Calculated properties

The (11-20) facet of MgZnSe2 in P3m1, No. 156 (film thickness 6.1 Å) was studied in HSE06@PBE, where its electron affinity equals 3.2 eV.
In experiments on Al2O3 (phase not stated), the electron affinity is 1.92 eV. Within PBE0@PBE, the (0001) facet of sapphire (Al2O3) (film thickness 6.6 Å) is found to have an electron affinity of 1.2 eV.